Simulation summary

## perovskite-phase SrTiO3 with La occupying 4 of the Sr sites and Sc occupying 4 of the Ti sites in 8 formula units, one quasi-random cell, stress-free, space group P1, pseudocubic axes a ≤ b ≤ c
LDA results
remark: the same calculation in r2SCAN+rVV10 missed its lab check; the cell is polar, so this may be a frozen ferroelectric's response; omits the quantum motion that keeps real SrTiO3 non-polar
soft-mode fraction of the ionic dielectric constant along a: 0.15

## solid Cr(C6H5Cl)(CO)3 (C6H5Cl has SMILES Clc1ccccc1), molecular crystal, space group P212121, 4 formula units per primitive cell
r²SCAN+rVV10//rev-vdW-DF2 results
remark: the same calculation in rev-vdW-DF2 missed its lab check on differences between like compounds
vibrationless sublimation energy Δ_subE at 0 K: 115.2 kJ mol⁻¹
sublimation enthalpy ΔH_sub at 298 K: 109.1 kJ mol⁻¹

## monolayer TiOBr2 in the NbOI2 structure, relaxed from a polar start
GGA-PBEsol results
remark: the same calculation in r2SCAN+rVV10 missed its lab check
metal off-center displacement along the metal–oxygen chain axis: 0.173 Å

## (101) surface of α-cristobalite SiO2 with a single-silanol density of 4.9 nm⁻², etch step (*O)3SiCl + HCl(g) + H2O(g) → (*O)2SiCl2 + *OH + H2O(g) (HCl breaking the Si-O back bond, with H2O as the proton's relay), 1.63 nm² cell
transition-state theory on HSE06-D3(BJ)//r²SCAN+rVV10 results
remark: r2SCAN+rVV10 missed its lab check on barriers; a higher saddle may lie on the way; a lower path may exist; a proton is already shared or passed in the adsorbed state
log10 of the rate constant in s⁻¹ for reaction from the adsorbed state at 25 °C: -23.4
log10 of the rate constant in s⁻¹ for reaction from the adsorbed state at 250 °C: -7.5
log10 of the rate constant in s⁻¹ for reaction from the adsorbed state at 600 °C: 1.0

## bismuth interstitial in amorphous W36Si14N50, relaxed from the largest voids, mean over sites
r²SCAN results
remark: a learned potential made the glass
q_Bader(Bi) at the lowest-barrier saddle point: 0.75 e
volume assigned to bismuth by Bader partitioning at the transition state of the lowest-activation-energy hop: 23.5 Å^3
μ(Bi) at the saddle point, lowest-barrier hop: 0 μB
NN distance of Bi (saddle point, lowest-barrier hop): 2.27 Å

## the transition state of the gas-phase oxidative addition Ru(CH2CHCH2)2 + CH3OH → RuH(CH2CHCH2)2(CH3O), singlet path
ωB97X-D3(BJ) results
O···H separation in the bond undergoing cleavage: 1.53 Å
MBO(O–H) for the breaking bond: 0.23
Ru···O separation in the nascent bond: 2.10 Å
Mayer bond order (MBO) of the Ru–O bond being formed: 0.49
Ru···H separation in the nascent bond: 1.56 Å
Mayer bond order (MBO) of the Ru–H bond being formed: 0.65

## amorphous In-Ga oxide (In:Ga = 1:1), O atom (bonded to 1 In and 2 Ga; 3.10 Å from the defect) at an O vacancy holding one H (charge +1; as H on metal; the missing O was bonded to 3 In and 1 Ga; nearest metals In at 2.5 Å, In at 2.5 Å, In at 2.7 Å, Ga at 2.7 Å and In at 3.0 Å)
HSE06 on r²SCAN geometries results
remark: such values missed their lab check; a learned potential made the glass; includes a lasting rearrangement of the glass
¹⁷O quadrupolar coupling constant C_Q: 5.35 MHz

## gas-phase abstraction Rh(EtCp)(cod) + CH3 → Rh(cyclo[C(CHCH3)CHCHCHCH])(cod) + CH4, cod: 1,5-cyclooctadiene
ωB97X-D3(BJ) results
C–H internuclear separation for the new bond in the second-listed product: 1.10 Å
C-H Mayer BO (bond formed, product 2): 1.00
Hirshfeld charge at the C center of the second product: -0.17 e

## Ge DB (O_3 back-bonds) with added F near the GeO2/Ge(110) interface, 2.0 Å into the amorphous GeO2 from interface 2
r²SCAN results
remark: one site in one model; the site was built around H, so may be tight; a lower structure may be missing; not checked against measurements
fluorine binding energy relative to the interstitial 4.9 Å inside amorphous GeO2, with the Fermi level at the germanium valence band maximum (positive if bound): 2.21 eV
EB for F relative to F_i 4.9 Å into a-GeO2 (EF at Ge midgap, EB > 0 bound): 2.08 eV
E_bind(F) referenced to F interstitial 4.9 Å deep in a-GeO2, EF = EC of Ge, positive for binding: 1.95 eV

## near-interfacial V_O defect containing 2 added H atoms, a-HfO2 on a-SiO2, 2.7 Å into the amorphous HfO2 from interface 1
TASK results
remark: one site in one model; the passivant doesn't stay bonded at the defect; the same calculation in HSE06 missed its lab check
E(+4/+2) − EV, with EV of amorphous HfO2: 1.93 eV

## bare GaN(10-10), surface Ga atom (bonded to 3 N, and to I of the adsorbate; level with the adsorbate-free surface's top heavy atom) beside reacted SiH2I2 (split into H2ISi (on Ga and N) and I (on Ga)), coverage 1.01 per nm²
HSE06 ΔSCF on r²SCAN+rVV10 geometries results
remark: its lab check passed, but had no case like this; other products may be lower
ΔEB(Ga 2p3/2) relative to the substrate line: 0.93 eV

## cubic Ni3Si (trinickel silicide) (space group Pm-3m), In in solid solution, rich limits set by the pure elements or spontaneous vacancies, ignoring other compounds
r²SCAN results
remark: not checked against measurements; a lower, disordered structure isn't counted; this route is in doubt
equilibrium Ea for interstitial diffusion from the ground-state site, Ni-rich: 7.04 eV
equilibrium Ea for interstitial diffusion from the ground-state site, Si-rich: 5.93 eV